formula; case; theory; remark; result
a-SiOC (9 at.% C, H-free, Si42C10O64 supercell); reaction Si-O + HF → Si-F + H-O of one molecule with one Si-O bond, representative site, bond length 1.6 Å, first shell of attacked Si: 3 O + 1 C, first shell of leaving O: 2 Si at 131° to the bond, transition-state value; r2SCAN+rVV10; "the glass is a bond-switching model; the attacked bond doesn't fully break; a higher saddle may lie on the way"; "imaginary wavenumber with the rest of the glass held still 238 cm-1; distance from the attacked Si to the leaving O 1.74 Å; distance from the attacked Si to the molecule's F 2.04 Å; distance from the molecule's F to the transferred H 1.48 Å; distance from the leaving O to the transferred H 1.03 Å"
amorphous multicomponent oxide with In, Ga and Zn cations in a mole ratio of 4:2:3; "O atom (neighbours Ga at 1.90 Å (which has 4 O), Ga at 1.92 Å (4 O), In at 2.17 Å (3 O); 3.79 Å from the defect) at an O vacancy holding one H (charge 0; as H on metal; the missing O was bonded to 2 In and 1 Zn; nearest metals In at 1.8 Å, Zn at 2.0 Å, In at 2.2 Å, In at 3.5 Å and Ga at 3.5 Å)"; LAK on r2SCAN geometries; "a learned potential made the glass; it may ionize in a larger cell; this form is never the stable one in HSE06"; "net s spin on the atom (in its PAW sphere) 0.004 electrons; net p spin on the atom (in its PAW sphere) 0.041 electrons"
PF3* dissociation to PF2* + F* at the (110) surface of molybdenum; -; optB88-vdW//rev-vdW-DF2; the same calculation in rev-vdW-DF2 missed its lab check; "activation barrier from the adsorbed reactant 0.27 eV; energy of the transition state relative to the gas-phase reactant -1.26 eV"
C2H4 adsorbed on Si(110), with one H on each top Si atom; coverage 0.80 per nm², reacted: C2H5 (with H from the surface, on Si); HSE06-D3//r2SCAN+rVV10; "not checked against measurements; other products may be lower"; reactive adsorption energy from the gas (negative if exothermic) -1.69 eV
aqueous-phase deprotonation reaction [Al(C6H5O2)(H2O)4]²⁺ → [Al(C6H4O2)(H2O)4]⁺ + H⁺; ligand, in any protonation state: catecholate; DLPNO-CCSD(T)/CBS//B3LYP-D4 plus ωB97M-V/SMD solvation with no outer waters and a literature proton hydration energy; "the same calculation in ωB97M-V/SMD missed its lab check; the method's mean absolute error on like measurements is 4.4 log units"; pKa at 25 °C -2.5
bare α-Al2O3(0001); "surface Al atom (bonded to 3 O, and to Cl of the adsorbate; 0.3 Å above the adsorbate-free surface's top heavy atom) beside reacted SiCl4 (split into Cl3Si (on Al and O) and Cl (on Al)), coverage 0.73 per nm²"; PBEsol ΔSCF on r2SCAN+rVV10 geometries; "its lab check passed, but had no case like this; its calibration, in a metal, may not carry over; other products may be lower"; core-level Al 2p3/2 binding energy (from the vacuum level of the adsorbate-free surface, calibrated to one measured line) 78.78 eV
Sn-for-Mo substitution in a freestanding 2H-phase MoS2 monolayer; -; r2SCAN+rVV10 + SOC; such values missed their lab check; "transition level above valence band (-1/-2) 1.83 eV; transition level below conduction band (-1/-2) -0.10 eV; transition level relative to the vacuum level (-1/-2) -4.30 eV"
tetragonal (P42/nmc) Hf0.5Zr0.5O2 doped with 6.25 at.% Ti (cation basis); +2% biaxial strain relative to the polar phase's (111) plane, lowest-energy orientation for this phase, one Hf15Zr15Ti2O64 SQS cell; DFT-r2SCAN; "not checked against measurements; the tetragonal cell is distorted, and is tetragonal only on average"; mean optical permittivity 4.92
adsorbed Rh(CH3CH(CH2)CH3)(CO)2 on the aluminum/rhodium-terminated (110) surface of RhAl; -; rev-vdW-DF2; this method missed its lab check; formation energy (against Rh(s), CH4(g), H2O(g) and H2(g)) 4.77 eV
gaseous RhHCl2; name: dichlorohydridorhodium; r2SCAN-D4//ωB97X-D3(BJ); "not checked against measurements; a ground state's spin is unsure"; "vertical ionization energy 9.59 eV; adiabatic ionization energy (the cation is rearranged) 9.17 eV; vertical electron affinity 3.07 eV; adiabatic electron affinity 3.19 eV"
thermal ALD of IrSi on its own Si-terminated (011) facet (lattice parameters c > a > b) with Ir(acac)(CO)2 in the first half-cycle and SiH2I2 in the second; doses: 10 Pa for 2 s then 100 Pa for 10 s, with 5 s purges, acac: acetylacetonate; a mean-field microkinetic model on rev-vdW-DF2 (worse than guessing on published processes); "this model missed its lab check; growth from the precursor alone may be false; the precursor already loosens a ligand as it lands; the model has no sink for the precursor's carbon, so any that stays limits growth; some by-products' volatility is assumed; saturation is unsure, as dense layers rebuild the surface; by-products leave only because the model's crowding weakens their binding; self-limited growth, off the film's composition"; "net Ir growth per cycle (300 °C) 5.8 atoms/nm²; net Si growth per cycle (300 °C) 9.7 atoms/nm²"
substitutional F at the O site in amorphous Ga2O3; O site, first coordination shell in the undefected structure: 3 Ga at 1.82, 1.87, 2.16 Å; DD-PBE0; "a learned potential made the glass; not checked against measurements; one site in one model"; "reaction energy of filling the O vacancy (negative if favourable) (from ½F2, charge 0 when empty and +1 when filled, Fermi level at the conduction band minimum) -3.31 eV; reaction energy of filling the O vacancy (negative if favourable) (from ½F2, charge +2 when empty and +1 when filled, Fermi level at the conduction band minimum) -5.65 eV"
hydroxylated monoclinic ZrO2(-111), with 2.3 terminal OH, 2.3 bridging OH and 2.3 H2O per nm²; band of the O-H stretch of hydrogen-bonded OH2 bonded to Zr (3 modes per cell), 1.3 nm² cell; DFT-PBEsol; "not checked against measurements; rough, from few k-points"; infrared intensity (per cell, summed over both in-plane directions) 7000 km/mol
MIM structure with a monoclinic HfO2(010) dielectric, TiN(001) electrodes and 7.5 × 10¹⁴ cm⁻² of excess O; "Ti atom (bonded to 3 O at 1.85 to 2.14 Å and 4 N at 2.20 to 2.42 Å; 0.6 Å outside the electrode's outer plane) in a stack"; r2SCAN ΔSCF; "atoms' shifts narrowly missed their lab check; one small model of the interface"; "core-level Ti 2p3/2 binding energy (from the Fermi level, calibrated to one measured line) 456.64 eV; core-level Ti 2p binding-energy shift (relative to the mean line inside the electrode) 1.49 eV"
clean W(110); "bis(ethylbenzene)molybdenum adsorbed on a full inhibitor layer of bis(dimethylamino)dimethylsilane (bound by SiMe2(NMe2)2 → SiC4H12N* + C2H6N*; 1.3 per nm²), less one molecule per cell,, surface cell area 1.48 nm²"; transition-state theory on rev-vdW-DF2//r2SCAN+rVV10; "not checked against measurements; a structure isn't fully relaxed; crowded by its periodic images; with estimated vibrations"; "Arrhenius activation energy of molecular desorption (250 °C) 2.65 eV; log10 of the rate constant of molecular desorption in s⁻¹ (150 °C) -11.7; log10 of the rate constant of molecular desorption in s⁻¹ (250 °C) -5.7; log10 of the rate constant of molecular desorption in s⁻¹ (350 °C) -1.6"
hexagonal GaN; Ru_i; r2SCAN with HSE06 band edges + a polaron self-interaction correction; "a lower state may be missing; a charge may not be stable"; "zero phonon line (hole capture at charge +1) 2.43 eV; relaxation energy (hole capture at charge +1) 0.82 eV; mean phonon energy (hole capture at charge +1) 63 meV; lower bound on the Huang Rhys factor (hole capture at charge +1) 13.1; classical barrier to nonradiative capture (hole capture at charge +1) 0.80 eV; emission width at 300 K (hole capture at charge +1) 0.58 eV"
perovskite SrTiO3 with 1 Sc for Ti and 1 Nb for Ti in 8 formula units; lowest arrangement found, stress-free, space group P1, pseudocubic axes a ≤ b ≤ c; PBEsol on r2SCAN+rVV10 geometries; "this method missed its lab check; functionals give different space groups"; "optical permittivity along a 5.68; optical permittivity along b 5.87; optical permittivity along c 5.86"
gas-phase reaction GaEt3(thf) → GaEt3 + THF; thf: tetrahydrofuran; a collision-limit estimate on r2SCAN-D4//PBE0-D3(BJ); not checked against measurements; log10 of an upper bound on the high-pressure rate constant in s⁻¹ (200 °C) 12.0
amorphous SiOCN network in which 11% of the atoms are hydrogen (simulation cell Si40O40N18C10H14); one H2O molecule, lowest-energy interstitial site of one cell, centre 2.18 Å from the nearest pristine host atom, shortest contact with the host O···H 2.04 Å, static configuration; r2SCAN+rVV10; "the glass is a bond-switching model; for the intact gas, which may also react with the glass"; "harmonic wavenumber of the guest with the glass held still (7th highest mode) 140 cm-1; harmonic wavenumber of the guest with the glass held still (8th highest mode) 100 cm-1; harmonic wavenumber of the guest with the glass held still (9th highest mode) 70 cm-1"
displacement of H2O from [In(NH2OH)2(H2O)4]³⁺ by NH2OH to form [In(NH2OH)3(H2O)3]³⁺ in aqueous solution; ligand, in any protonation state: hydroxylamine; ωB97M-V/SMD//B3LYP-D4 with 12 explicit outer waters plus a DLPNO-CCSD(T) correction found without them; "the same calculation in ωB97M-V/SMD missed its lab check; the method's mean absolute error on like measurements is 2.3 log units"; log10 of the binding constant at 25 °C 1.3
the gas-phase reaction SbH2(OMe) → SbH2 + OMe; -; a collision-limit estimate on r2SCAN-D4//PBE0-D3(BJ); not checked against measurements; "log10 of an upper bound on the high-pressure rate constant in s⁻¹ (200 °C) -9.1; log10 of an upper bound on the high-pressure rate constant in s⁻¹ (300 °C) -4.4; log10 of an upper bound on the high-pressure rate constant in s⁻¹ (400 °C) -1.1"
Si dangling bond (backed by two Si and one O) with added O near the interface of HfO2 on Si(001); d = 0.5 Å into Si, interface 1: upper Si(001)/HfO2; DFT-r2SCAN; "one site in one model; the site was built around H, so may be tight; a lower structure may be missing; the passivant also bonds to other atoms; not checked against measurements"; "passivation reaction energy (negative if exothermic) exchanging atoms with O2 molecules (Fermi level at mid-gap of Si) -3.84 eV; passivation reaction energy (negative if exothermic) from H2O, releasing H2 (Fermi level at mid-gap of Si) -1.35 eV"
gaseous PtHMe3; name: hydridotrimethylplatinum; ωB97X-D3(BJ); -; "Pt-H distance (center to ligand) 1.639 Å; shortest Pt-C distance (center to ligand) 1.992 Å; longest Pt-C distance (center to ligand) 2.109 Å; smallest C-Pt-C angle 95 degrees; largest C-Pt-C angle 98 degrees; smallest C-Pt-H angle 87 degrees"
molecular O2 at an interstitial site in a-In-Ga-O (In:Ga atomic ratio 1:1); at a void-edge site hosting molecular O2 (S = 1) at q = 0, neither O coordinated to a metal, EF = EC, O2 gas reference; DFT-r2SCAN; "a learned potential made the glass; not checked against measurements, and a related check on crystals missed; without dispersion; one site in one model"; "formation energy (charge 0) 0.57 eV; formation energy (charge -1) 0.36 eV; formation energy (charge -2) 0.62 eV"